Calculated properties

With r2SCAN+rVV10, we obtain for (2,4-dimethylpentadienyl)(ethylcyclopentadienyl)ruthenium adsorbed on bare θ-TaN(0001), ending in Ta (1.12 intact molecules per nm²) (remark: the program warned about an electronic state; partly dissociated, with a bond stretched by over 18%; the surface is metastable, as it has a lower form; at best metastable, as a reacted form is lower in r2SCAN+rVV10) a largest Ru-C bond length change upon adsorption of 2.027 Å, a largest C-H bond length change upon adsorption of 0.146 Å and a largest Δd(C-C) on adsorption of 0.103 Å.